Computed values

1. Hg2CrO4 in I4/mmm, tetragonal: DFT-PBE volume 13.1 Å³/atom
2. In6AsSb5 in Cm, monoclinic: PBE+D3 volume 34.8 Å³/atom
3. ordered Cd0.5Hg0.5Te in P-4m2, tetragonal: DFT-HSE06 computed band gap 0.57 eV
4. Hf2ZrNiSi4 in Pm, monoclinic: r²SCAN+rVV10 volume 16.4 Å³/atom